Calculated properties

- NV⁻ in diamond with cap Si+Si+Si: PBE spin-spin tensor zero-field splitting parameter D 2579 MHz, transverse zero-field splitting E 0.430 MHz
- 3C-SiC:ClV⁺ with side Sn + Ge, back Sn and strain (%) = (+0.1, +0.2, −1.5): PBE (216 sites) zero-field splitting parameter D 981.4 MHz, transverse zero-field splitting E 39.7 MHz, C-13 Fermi contact constant AFC at C1 96.7 MHz, carbon-13 dipolar hyperfine constant b at the C1 site 17.8 MHz